| crystal | system | method | remark | result |
|---|---|---|---|---|
| the aqueous cleavage of the Si-N bond of SiF3-N(SiH3)2 (a cluster model of silicon nitride) by NH2OH (by its O) | 3 further explicit waters, etchant at 1 mol/L, associative path | PBE0-D3(BJ)/SMD//B3LYP-D4 | this method missed its lab check | G(INT3, adduct) − G(separated reactants) at 25 °C 26.9 kJ/mol; Gibbs free energy change at 25 °C on going from the separated reactants to transition state 4 (breaking of the Si-N bond) 35.5 kJ/mol; relative Gibbs energy of the post-reaction complex (25 °C, separated reactants as zero) -35.7 kJ/mol |
| Si–O bond cleavage in the borosilicate glass cluster model SiF₃–OB(OH)₃⁻ by aqueous OH⁻ | 3 additional explicit water molecules, 1 M etchant, associative mechanism | r2SCAN-D4/SMD//B3LYP-D4 | this method missed its lab check; continuum solvation is poor at so high a charge | G(INT3, adduct) − G(separated reactants) at 25 °C -19.8 kJ/mol; Gibbs free energy change at 25 °C on going from the separated reactants to transition state 4 (breaking of the Si-O bond) -7.3 kJ/mol; relative Gibbs energy of the post-reaction complex (25 °C, separated reactants as zero) -47.2 kJ/mol |
| attack of H₃PO₄(aq) that breaks the Si–N bond of Si(NH₂)₂F-NHSiH₃ (a cluster representing silicon nitride) | 1 further explicit water, etchant at 1 mol/L, associative path | ωB97M-V/SMD//B3LYP-D4 | this method missed its lab check | G(INT3, adduct) − G(separated reactants) at 25 °C -64.0 kJ/mol; ΔG(separated reactants → adduct Int4) at 25 °C -74.8 kJ/mol; ΔG of the fifth intermediate (adduct) vs. separated reactants at 25 °C -95.6 kJ/mol; Gibbs free energy of TS6 (Si-N bond cleavage) relative to the separated reactants at 25 °C -70.3 kJ/mol; relative Gibbs energy of the post-reaction complex (25 °C, separated reactants as zero) -94.1 kJ/mol |
| Ge-N scission by OH⁻ at an oxidized Ge nitride surface (aqueous, cluster model Ge(OH)₃-NH₂) | 3 additional explicit water molecules, 1 M etchant, associative mechanism | LC-ωPBE-D3(BJ)/SMD//B3LYP-D4 | this method missed its lab check | G(INT3, adduct) − G(separated reactants) at 25 °C -10.7 kJ/mol; Gibbs free energy change at 25 °C on going from the separated reactants to transition state 4 (breaking of the Ge-N bond) -4.5 kJ/mol; relative Gibbs energy of the post-reaction complex (25 °C, separated reactants as zero) -22.0 kJ/mol |
| the aqueous cleavage of the Si-N bond of Si(OSiH3)2(NH2)-NHSiH3 (a cluster model of silicon oxynitride) by water (helped by H3PO4) | 3 further explicit waters, etchant at 1 mol/L, associative path | r2SCAN-D4/SMD//B3LYP-D4 | this method missed its lab check | G(INT3, adduct) − G(separated reactants) at 25 °C -21.8 kJ/mol; free energy of TS4 (2 hydrogen transfers) relative to the isolated reactants at 25 °C -22.2 kJ/mol; ΔG(separated reactants → adduct Int4) at 25 °C -28.6 kJ/mol; relative free energy ΔG of the Si–O bond-breaking transition state TS5 at 25 °C (separated reactants taken as zero) 0.3 kJ/mol; ΔG of the fifth intermediate (adduct) vs. separated reactants at 25 °C -26.7 kJ/mol; Gibbs free energy of TS6 (Si-N bond cleavage) relative to the separated reactants at 25 °C -0.6 kJ/mol |
| attack of HCl(aq) that breaks the Si–N bond of SiF₃-N(SiH₃)₂ (a cluster representing silicon nitride) | associative reaction path, 1 M etchant as a preformed complex, 3 added explicit waters | DLPNO-CCSD(T)/CBS//B3LYP-D4 plus ωB97M-V/SMD solvation | this method missed its lab check | G(INT3, adduct) − G(separated reactants) at 25 °C 19.3 kJ/mol; Gibbs energy of the fourth transition state relative to the separated reactants (Si-Cl forms and H transfer, 25 °C) 62.3 kJ/mol; ΔG(separated reactants → adduct Int4) at 25 °C 46.8 kJ/mol; relative free energy ΔG of the Si–N bond-breaking transition state TS5 at 25 °C (separated reactants taken as zero) 55.5 kJ/mol; relative Gibbs energy of the post-reaction complex (25 °C, separated reactants as zero) 6.4 kJ/mol |
| HF-mediated hydrolytic cleavage of the Si–Cl bond of SiCl₃-Cl in water | 3 additional explicit water molecules, 1 M etchant, associative mechanism | ωB97M-V/C-PCM//B3LYP-D4 | this method missed its lab check | G(INT3, adduct) − G(separated reactants) at 25 °C 32.4 kJ/mol; Gibbs free energy change at 25 °C on going from the separated reactants to transition state 4 (breaking of the Si-Cl bond) 35.7 kJ/mol; relative Gibbs energy of the post-reaction complex (25 °C, separated reactants as zero) -13.3 kJ/mol |
| the aqueous cleavage of the Si-N bond of Si(NH2)2F-NHSiH3 (a cluster model of silicon nitride) by HF2⁻ | 4 further explicit waters, etchant at 1 mol/L, associative path | PBE0-D3(BJ)/SMD//B3LYP-D4 | this method missed its lab check | G(INT3, adduct) − G(separated reactants) at 25 °C -6.7 kJ/mol; Gibbs free energy of the fourth transition state (H transfer) relative to the separated reactants at 25 °C 2.6 kJ/mol; ΔG(separated reactants → adduct Int4) at 25 °C -0.5 kJ/mol; G(TS5) − G(separated reactants) for H transfer at 25 °C 19.6 kJ/mol; ΔG of the fifth intermediate (adduct) vs. separated reactants at 25 °C 18.6 kJ/mol; Gibbs free energy of TS6 (Si-N bond cleavage) relative to the separated reactants at 25 °C 21.7 kJ/mol |
| aqueous cleavage of the Si-H bond of Si(NH2)3-H (a cluster model of hydrogen-rich nitride or polysilazane) by water | associative mechanism, in pure water, 3 extra water molecules treated explicitly | PBE0-D3(BJ)/SMD//B3LYP-D4 | this method missed its lab check | ΔG(INT3) vs. separated reactants (bond broken, new group on the center, 25 °C) -12.3 kJ/mol; Gibbs free energy of the fourth transition state (H transfer) relative to the separated reactants at 25 °C -6.3 kJ/mol; relative Gibbs energy of the post-reaction complex (25 °C, separated reactants as zero) -96.1 kJ/mol |
| water attack facilitated by NH₃(aq) on the SiN_x model cluster Si(NHSiH₃)₂(OH)-NHSiH₃ with rupture of the Si–N bond | 3 additional explicit water molecules, 1 M etchant, associative mechanism | r2SCAN-D4/SMD//B3LYP-D4 | this method missed its lab check | G(INT3, adduct) − G(separated reactants) at 25 °C 31.7 kJ/mol; relative Gibbs energy of the post-reaction complex (25 °C, separated reactants as zero) -20.6 kJ/mol |
| HF pathway for Si–O cleavage of the SiO_xN_y model cluster Si(NH₂)₃-OSiH₃ in water | 3 additional explicit water molecules, 1 M etchant, associative mechanism | LC-ωPBE-D3(BJ)/SMD//B3LYP-D4 | this method missed its lab check | G(INT3, adduct) − G(separated reactants) at 25 °C -66.0 kJ/mol; Gibbs free energy change at 25 °C on going from the separated reactants to transition state 4 (breaking of the Si-O bond) 2.2 kJ/mol; relative Gibbs energy of the post-reaction complex (25 °C, separated reactants as zero) -70.7 kJ/mol |
| the aqueous cleavage of the Si-N bond of SiF3-NHSiH3 (a cluster model of silicon nitride) by HF with acetic acid | 3 further explicit waters, etchant at 1 mol/L, its parts already together, associative path | ωB97M-V/SMD//B3LYP-D4 | this method missed its lab check | G(INT3, adduct) − G(separated reactants) at 25 °C -57.7 kJ/mol; TS4 free energy referenced to the infinitely separated reactants (Si–N bond rupture and H transfer, 25 °C) -14.9 kJ/mol; relative Gibbs energy of the post-reaction complex (25 °C, separated reactants as zero) -63.9 kJ/mol |
| the aqueous cleavage of the Si-O bond of SiF2-O in the ring SiF2O(SiH2O)4 (a cluster model of SiO2) by acid hydrolysis with H3O⁺ | 3 further explicit waters, etchant at 1 mol/L, associative path | r2SCAN-D4/SMD//B3LYP-D4 | this method missed its lab check; probably too high, as the hydronium must stay beside the bond | G(INT3, adduct) − G(separated reactants) at 25 °C 70.2 kJ/mol; Gibbs free energy change at 25 °C on going from the separated reactants to transition state 4 (breaking of the Si-O bond) 74.8 kJ/mol; relative Gibbs energy of the post-reaction complex (25 °C, separated reactants as zero) 48.2 kJ/mol |
| H₂PO₄⁻-assisted hydrolysis of the Si–N bond in Si(NH₂)₃-NHSiH₃ (a silicon nitride cluster model) in aqueous solution | 3 additional explicit water molecules, 1 M etchant, associative mechanism | r2SCAN-D4/SMD//B3LYP-D4 | this method missed its lab check | G(INT3, adduct) − G(separated reactants) at 25 °C -24.6 kJ/mol; Gibbs free energy change at 25 °C on going from the separated reactants to transition state 4 (breaking of the Si-N bond) -12.3 kJ/mol; relative Gibbs energy of the post-reaction complex (25 °C, separated reactants as zero) -31.0 kJ/mol |
| H₃PO₄ pathway for Si–N cleavage of the SiO_xN_y model cluster Si(OSiH₃)(NH₂)₂-NHSiH₃ in water | 3 additional explicit water molecules, 1 M etchant, associative mechanism | r2SCAN-D4/SMD//B3LYP-D4 | this method missed its lab check | G(INT3, adduct) − G(separated reactants) at 25 °C -45.2 kJ/mol; Gibbs free energy of the fourth transition state (H transfer) relative to the separated reactants at 25 °C -25.2 kJ/mol; ΔG(separated reactants → adduct Int4) at 25 °C -59.8 kJ/mol; relative free energy ΔG of the Si–N bond-breaking transition state TS5 at 25 °C (separated reactants taken as zero) -28.1 kJ/mol; relative Gibbs energy of the post-reaction complex (25 °C, separated reactants as zero) -42.4 kJ/mol |
| H₂PO₄⁻-assisted hydrolysis of the Si–N bond in Si(NHSiH₃)₂(NH₂)-NH₂ (a silicon nitride cluster model) in aqueous solution | 3 additional explicit water molecules, 1 M etchant, associative mechanism | LC-ωPBE-D3(BJ)/SMD//B3LYP-D4 | this method missed its lab check | G(INT3, adduct) − G(separated reactants) at 25 °C -9.5 kJ/mol; ΔG(separated reactants → adduct Int4) at 25 °C -26.8 kJ/mol; relative free energy ΔG of the Si–O bond-breaking transition state TS5 at 25 °C (separated reactants taken as zero) 21.4 kJ/mol; ΔG of the fifth intermediate (adduct) vs. separated reactants at 25 °C -22.2 kJ/mol; Gibbs free energy of TS6 (Si-N bond cleavage) relative to the separated reactants at 25 °C 0.0 kJ/mol; relative Gibbs energy of the post-reaction complex (25 °C, separated reactants as zero) -60.0 kJ/mol |
| aqueous cleavage of the In-O bond of In(OH)2(H2O)-OZn(OH)(H2O)2 (a cluster model of an oxide of In, Ga, Zn or Sn, such as IGZO or ITO) by H2O2 (keeping its O-O bond) | 3 additional explicit H₂O, etchant at 1 mol L⁻¹, path starting with binding of the new group at the metal center | ωB97M-V/C-PCM//B3LYP-D4 | this method missed its lab check; includes the metal's uptake of water; the metal may hold too few waters; forms with a further bridge, which can be much lower, were left out | Gibbs free energy at 25 °C of the 3rd intermediate (bond uncleaved, newly coordinated non-aqua ligand on the metal) minus that of the isolated reactants 18.2 kJ/mol; Gibbs free energy change at 25 °C on going from the separated reactants to transition state 4 (breaking of the In-O bond) 37.2 kJ/mol; relative Gibbs energy of the post-reaction complex (25 °C, separated reactants as zero) 16.2 kJ/mol |
| F⁻-mediated aqueous Si–N bond hydrolysis in the SiF₃-NHSiH₃ cluster model of SiN_x | 3 additional explicit water molecules, 1 M etchant, associative mechanism | LC-ωPBE-D3(BJ)/SMD//B3LYP-D4 | this method missed its lab check | G(INT3, adduct) − G(separated reactants) at 25 °C -53.9 kJ/mol; Gibbs free energy change at 25 °C on going from the separated reactants to transition state 4 (breaking of the Si-F bond) 17.5 kJ/mol; ΔG(separated reactants → adduct Int4) at 25 °C -19.7 kJ/mol; Gibbs energy of the fifth transition state relative to the separated reactants (Si-O forms, 25 °C) 2.1 kJ/mol; ΔG of the fifth intermediate (adduct) vs. separated reactants at 25 °C -27.3 kJ/mol; Gibbs energy of the sixth transition state relative to the separated reactants (Si-N breaks and H transfer, 25 °C) -9.6 kJ/mol |
| aqueous cleavage of the Si-O bond of Si-OH at a corner of the cage Si4O6, whose other corners bear H (a cluster model of SiO2) by F⁻ | 3 additional explicit water molecules, 1 M etchant, associative mechanism | PBE0-D3(BJ)/SMD//B3LYP-D4 | this method missed its lab check | G(INT3, adduct) − G(separated reactants) at 25 °C 20.5 kJ/mol; Gibbs free energy change at 25 °C on going from the separated reactants to transition state 4 (breaking of the Si-O bond) 27.0 kJ/mol |
| aqueous cleavage of the Si-N bond of Si(NH2)2F-NHSiH3 (a cluster model of silicon nitride) by water (helped by NH4⁺) | 3 additional explicit water molecules, 1 M etchant, associative mechanism | ωB97M-V/C-PCM//B3LYP-D4 | this method missed its lab check | G(INT3, adduct) − G(separated reactants) at 25 °C -18.6 kJ/mol; Gibbs free energy of the fourth transition state (H transfer) relative to the separated reactants at 25 °C -5.9 kJ/mol; ΔG(separated reactants → adduct Int4) at 25 °C -15.3 kJ/mol; Gibbs energy of the fifth transition state relative to the separated reactants (Si-O forms and H transfer, 25 °C) 9.2 kJ/mol; ΔG of the fifth intermediate (adduct) vs. separated reactants at 25 °C -28.1 kJ/mol; Gibbs energy of the sixth transition state relative to the separated reactants (2 H transfers, 25 °C) -5.4 kJ/mol |
| H₂PO₄⁻-induced splitting of the Si–N bond of the water-solvated silicon nitride cluster SiF₃-N(SiH₃)₂ | 3 additional explicit water molecules, 1 M etchant, associative mechanism | ωB97M-V/C-PCM//B3LYP-D4 | this method missed its lab check | G(INT3, adduct) − G(separated reactants) at 25 °C -10.3 kJ/mol; Gibbs free energy of the fourth transition state (H transfer) relative to the separated reactants at 25 °C 1.4 kJ/mol; ΔG(separated reactants → adduct Int4) at 25 °C -18.4 kJ/mol; ΔG of the fifth intermediate (adduct) vs. separated reactants at 25 °C -33.6 kJ/mol; Gibbs free energy of TS6 (Si-N bond cleavage) relative to the separated reactants at 25 °C -26.2 kJ/mol; relative Gibbs energy of the post-reaction complex (25 °C, separated reactants as zero) -42.0 kJ/mol |
| Si-O bond-breaking reaction in wet etching of As-doped oxide (modeled as a SiF₃-OAs(OH)₂ cluster) by aqueous OH⁻ | 3 additional explicit water molecules, 1 M etchant, associative mechanism | r2SCAN-D4/SMD//B3LYP-D4 | this method missed its lab check | G(INT3, adduct) − G(separated reactants) at 25 °C -37.0 kJ/mol; ΔG(separated reactants → adduct Int4) at 25 °C -19.3 kJ/mol; relative Gibbs energy of the post-reaction complex (25 °C, separated reactants as zero) -69.4 kJ/mol |
| the aqueous cleavage of the Si-N bond of SiF2-NH in the ring SiF2NH(SiH2NH)2 (a cluster model of silicon nitride) by water | 3 further explicit waters, in pure water, associative path | r2SCAN-D4/SMD//B3LYP-D4 | this method missed its lab check | G(INT3, adduct) − G(separated reactants) at 25 °C -0.6 kJ/mol; Gibbs free energy change at 25 °C on going from the separated reactants to transition state 4 (breaking of the Si-N bond) 3.5 kJ/mol; relative Gibbs energy of the post-reaction complex (25 °C, separated reactants as zero) -46.4 kJ/mol |
| the aqueous cleavage of the Si-N bond of Si(NH2)3-NHSiF3 (a cluster model of silicon nitride) by H3PO4 | 3 further explicit waters, etchant at 1 mol/L, associative path | LC-ωPBE-D3(BJ)/SMD//B3LYP-D4 | this method missed its lab check | G(INT3, adduct) − G(separated reactants) at 25 °C -14.6 kJ/mol; Gibbs free energy change at 25 °C on going from the separated reactants to transition state 4 (breaking of the Si-N bond) -8.5 kJ/mol; relative Gibbs energy of the post-reaction complex (25 °C, separated reactants as zero) -60.9 kJ/mol |
| the aqueous cleavage of the Si-Si bond of SiHF2-SiH3 (a cluster model of silicon) by HF2⁻ | 3 further explicit waters, etchant at 1 mol/L, associative path | ωB97M-V/C-PCM//B3LYP-D4 | this method missed its lab check | ΔG(INT3) vs. separated reactants (bond broken, new group on the center, 25 °C) 31.0 kJ/mol; relative Gibbs energy of the post-reaction complex (25 °C, separated reactants as zero) -144.1 kJ/mol |
| oxidation of the Ge–Si bond in the SiGe cluster model Ge(OH)₃-SiH₃ by HO₂⁻ in water | 3 extra explicit H2O, [etchant] = 1 M, multistep oxidation pathway | r2SCAN-D4/SMD//B3LYP-D4 | this method missed its lab check | Gibbs energy of the third intermediate relative to the separated reactants (with the bond broken and nothing in its place, 25 °C) -36.4 kJ/mol; TS4 free energy referenced to the infinitely separated reactants (Si–O bond rupture and H transfer, 25 °C) -32.3 kJ/mol; Gibbs energy of the fourth intermediate relative to the separated reactants (with the bond broken and nothing in its place, 25 °C) -69.3 kJ/mol; Gibbs energy of the fifth transition state relative to the separated reactants (Ge-O forms, O-O breaks and 2 H transfers, 25 °C) -28.1 kJ/mol; relative Gibbs energy of the post-reaction complex (25 °C, separated reactants as zero) -447.5 kJ/mol |
| the aqueous cleavage of the Ge-O bond of Ge(OH)2F-OGe(OH)3 (a cluster model of GeO2) by F⁻ | 3 further explicit waters, etchant at 1 mol/L, associative path | ωB97M-V/SMD//B3LYP-D4 | this method missed its lab check | G(INT3, adduct) − G(separated reactants) at 25 °C 2.9 kJ/mol; Gibbs free energy change at 25 °C on going from the separated reactants to transition state 4 (breaking of the Ge-O bond) 4.0 kJ/mol; relative Gibbs energy of the post-reaction complex (25 °C, separated reactants as zero) -26.0 kJ/mol |
| water attack facilitated by H₃PO₄(aq) on the SiN_x model cluster Si(NHSiH₃)₃-NH₂ with rupture of the Si–N bond | 3 additional explicit water molecules, 1 M etchant, associative mechanism | ωB97M-V/C-PCM//B3LYP-D4 | this method missed its lab check | G(INT3, adduct) − G(separated reactants) at 25 °C 12.3 kJ/mol; free energy of TS4 (2 hydrogen transfers) relative to the isolated reactants at 25 °C 13.2 kJ/mol; ΔG(separated reactants → adduct Int4) at 25 °C 1.3 kJ/mol; relative free energy ΔG of the Si–O bond-breaking transition state TS5 at 25 °C (separated reactants taken as zero) 34.3 kJ/mol; ΔG of the fifth intermediate (adduct) vs. separated reactants at 25 °C -1.9 kJ/mol; Gibbs free energy of TS6 (Si-N bond cleavage) relative to the separated reactants at 25 °C 3.8 kJ/mol |
| attack of HF(aq) that breaks the Si–N bond of SiF₃-NHSiH₃ (a cluster representing silicon nitride) | 3 additional explicit water molecules, 1 M etchant, associative mechanism | DLPNO-CCSD(T)/CBS//B3LYP-D4 plus ωB97M-V/SMD solvation | this method missed its lab check | G(INT3, adduct) − G(separated reactants) at 25 °C -41.1 kJ/mol; TS4 free energy referenced to the infinitely separated reactants (Si–N bond rupture and H transfer, 25 °C) 6.1 kJ/mol; relative Gibbs energy of the post-reaction complex (25 °C, separated reactants as zero) -58.8 kJ/mol |
| the aqueous cleavage of the Si-N bond of Si(NH2)F2-NHSiH3 (a cluster model of silicon nitride) by HF | 3 further explicit waters, etchant at 1 mol/L, associative path | ωB97M-V/SMD//B3LYP-D4 | this method missed its lab check | G(INT3, adduct) − G(separated reactants) at 25 °C -81.4 kJ/mol; Gibbs free energy change at 25 °C on going from the separated reactants to transition state 4 (breaking of the Si-N bond) -52.0 kJ/mol; relative Gibbs energy of the post-reaction complex (25 °C, separated reactants as zero) -73.0 kJ/mol |
| wet-etch step in which aqueous NH₂OH, reacting through its O, breaks the Si-O bond of Si(OSiH₃)F₂-OSiH₃ (cluster model for SiO₂) | 3 additional explicit water molecules, 1 M etchant, associative mechanism | ωB97M-V/SMD//B3LYP-D4 | this method missed its lab check | G(INT3, adduct) − G(separated reactants) at 25 °C 42.8 kJ/mol; ΔG(separated reactants → adduct Int4) at 25 °C 40.6 kJ/mol; Gibbs free energy change at 25 °C on going from the separated reactants to transition state 4 (breaking of the Si-O bond) 43.4 kJ/mol; relative Gibbs energy of the post-reaction complex (25 °C, separated reactants as zero) 16.1 kJ/mol |
| neutral aqueous hydrolysis of SiF₃–OSi(OSiH₃)₃ (a cluster mimicking SiO₂) at the Si–O bond | associative mechanism, in pure water, 3 extra water molecules treated explicitly | PBE0-D3(BJ)/SMD//B3LYP-D4 | this method missed its lab check | G(INT3, adduct) − G(separated reactants) at 25 °C 17.8 kJ/mol; Gibbs free energy change at 25 °C on going from the separated reactants to transition state 4 (breaking of the Si-O bond) 33.7 kJ/mol; relative Gibbs energy of the post-reaction complex (25 °C, separated reactants as zero) 21.3 kJ/mol |